Crystal & Symmetry & System & Functional & Remark & Result & observed \\
\hline
Ag2ZnPbS4 & I-4 & -1.5% biaxial strain in the (001) plane & r²SCAN & without LO-TO splitting & top optical phonon 299 cm-1 & - \\
rock-salt yttrium nitride & - & - & HISS & - & calculated band gap 1.61 eV & band gap = 1.5 eV \\
ScIr₂Pb & Fm3̄m, no. 225 & - & HSE & doubtful: the cell is unstable against strain in DFT & shear modulus (Hill average) 42.61 GPa; Young's modulus (Hill average) 118.5 GPa; elastic constant C11 197.3 GPa; elastic constant C12 171.5 GPa; elastic constant C44 89.36 GPa; Poisson's ratio (Hill average) 0.390 & - \\
Rb₂TeS₂ & Cmc2₁, no. 36 & +3% biaxial strain in the (001) plane & PET-OMAD-S+D3(BJ) (machine-learned potential) & - & volume 29.5 Å³/atom & - \\